DFT results

Within PBE0-D3(BJ)//ωB97X-D3(BJ), the gas-phase ligand exchange Mo(CH2CHCH2)Cp(CO)2 + AlH(CH3)2 → MoHCp(CO)2 + Al(CH2CHCH2)(CH3)2 (remark: not checked against measurements) is found to have a reaction enthalpy at 298 K of 131.7 kJ/mol.
Within PBE0-D3(BJ)//ωB97X-D3(BJ), the gas-phase reaction Ti(N(CH3)2)4 + cyclo[NHSiH2NHSiH2] → Ti(NHSiH2NHSiH2N(CH3)2)(N(CH3)2)3 (second reactant: a molecular model of a silazane ring of two Si; surface modeled: silicon nitride) (remark: not checked against measurements; a structure keeps a stray imaginary mode) is found to have a reaction enthalpy at 298 K of -117.8 kJ/mol.
the gas-phase ligand exchange Ir(acac)3 + AlH3 → IrH(acac)2 + AlH2(acac) (acac: acetylacetonate) was studied in ωB97M-V//ωB97X-D3(BJ) (remark: not checked against measurements), where its reaction enthalpy at 298 K equals -179.3 kJ/mol, its Gibbs energy of reaction at 100 °C and 1 bar equals -197.4 kJ/mol, its Gibbs energy of reaction at 200 °C and 1 bar equals -203.2 kJ/mol, its Gibbs energy of reaction at 300 °C and 1 bar equals -209.1 kJ/mol and its Gibbs energy of reaction at 400 °C and 1 bar equals -215.1 kJ/mol.
the gas-phase reaction of Rh(CH2CHCH2)(CO)2 with CH3OH giving the oxidative-addition product RhH(CH2CHCH2)(CH3O)(CO)2 was studied in PBE0-D3(BJ)//ωB97X-D3(BJ) (remark: the same calculation in ωB97M-V missed its lab check on transition metals' reaction enthalpies; the path may end in a higher isomer of the product), where its reaction enthalpy at 298 K equals 94.1 kJ/mol.